DFT results

- Ga6InAs5Sb2 (Imm2, orthorhombic): r2SCAN energy of formation -0.35 eV per atom
- Bi2Zr3LuLa4Sb2 (C2, monoclinic): r²SCAN+D3(BJ)-ATM (remark: doubtful: it includes the strain energy of another functional's geometry) energy of formation -0.83 eV per atom
- USb2O6 (P-3m1): HSE06 (remark: doubtful: it includes the strain energy of another functional's geometry) energy of formation -1.97 eV per atom
- MoK2OCl5 (I4mm, tetragonal): r2SCAN energy of formation -1.80 eV per atom
- Ga2NiCo2AuFe2 (P-4m2, tetragonal): PBEsol energy of formation -0.12 eV per atom
- Fe2LuYCGe2 (Cm, monoclinic): r2SCAN energy of formation -0.54 eV per atom
- Mo3NbSe7Te (P3m1, trigonal): rev-vdW-DF2 energy of formation -0.66 eV per atom
- Au-Ag-Pd-In compound AuAgPd2In2 (P3m1, trigonal): revTPSS (remark: doubtful: it includes the strain energy of another functional's geometry) energy of formation -0.34 eV per atom
- strontium bismuth oxide (SrBiO3) (C2/m, monoclinic): r2SCAN energy of formation -2.01 eV per atom
- Sc2Rb2Sb2S (I4/mmm, tetragonal): LDA (remark: doubtful: it includes the strain energy of another functional's geometry) energy of formation -1.10 eV per atom
- cadmium mercury selenide (Cd3HgSe4) (Pmm2, orthorhombic): LDA (remark: doubtful: it includes the strain energy of another functional's geometry) energy of formation -0.37 eV per atom
- Cu2HgGeTe4 (Aem2): PBEsol energy of formation -0.04 eV per atom
- cadmium lead bromide (CdPb2Br6) (R-3m, rhombohedral): LDA (remark: doubtful: it includes the strain energy of another functional's geometry) energy of formation -1.11 eV per atom
- Sc6UO12 (R-3): r2SCAN energy of formation -3.79 eV per atom
- Cu2GeO3 (Imm2, orthorhombic): SOGGA (remark: doubtful: it includes the strain energy of another functional's geometry) energy of formation -0.87 eV per atom
- delta-Al3Ni2: HSE06 energy of formation -0.68 eV per atom [lab value: formation enthalpy -282.42 kJ/mol (298 K)]
- Hg2Pb2Se3Te (P3m1, trigonal): PET-OMat-S (machine-learned potential) energy of formation -0.34 eV per atom
- iron tungsten phosphide (FeWP2) (P-6m2, hexagonal): r2SCAN energy of formation -0.29 eV per atom
- MnWSe4 (P2/c): r2SCAN (remark: doubtful: it includes the strain energy of another functional's geometry) energy of formation -0.32 eV per atom
- cadmium mercury selenide (CdHgSe2) (I-42d, tetragonal): PBEsol energy of formation -0.38 eV per atom
- Fe-Pt compound Fe5Pt3 (I-4m2, tetragonal): r2SCAN energy of formation -0.23 eV per atom
- Ga2B4AsSb5 (Pmm2, orthorhombic): optB88-vdW (remark: doubtful: it includes the strain energy of another functional's geometry) energy of formation 0.28 eV per atom
- magnesium nickel selenide (Mg2NiSe4) (Imma, orthorhombic): LDA energy of formation -0.64 eV per atom
- strontium copper silicide (SrCuSi2) (Cmcm, orthorhombic): r²SCAN+SOC (remark: doubtful: it includes the strain energy of another functional's geometry) energy of formation -0.38 eV per atom
- 1T-NbS2 (P-3m1, trigonal): PET-OMAD-S (machine-learned potential) (remark: doubtful: it includes the strain energy of another functional's geometry) energy of formation -1.09 eV per atom [lab value: NbS2 (phase not stated): formation enthalpy -356 kJ/mol, or -1.23 eV/atom (298.15 K)]
- InAgMgSe2S (P1, triclinic), ordered P1 structure with 50% unlike-atom pairs: PBEsol energy of formation -0.67 eV per atom
- Pb3ZnTe4 (P-43m): LAK (remark: doubtful: it includes the strain energy of another functional's geometry) energy of formation -0.35 eV per atom
- Al7P2AsSb4 (R3m, rhombohedral): LDA (remark: doubtful: it includes the strain energy of another functional's geometry) energy of formation -0.27 eV per atom
- Ti-Rh-Co-Cd compound TiRhCoCd (F-43m, cubic): RPA@PBEsol (remark: doubtful: it includes the strain energy of another functional's geometry) energy of formation -0.31 eV per atom
- CaOsPtSi2 (I-4m2): LDA energy of formation -0.80 eV per atom
- Sr2LuInTe4 (Imma), C2/m order with 62% unlike pairs: PET-OMat-S (machine-learned potential) energy of formation -1.27 eV per atom
- LiAlS2 (R3m): r2SCAN energy of formation -1.39 eV per atom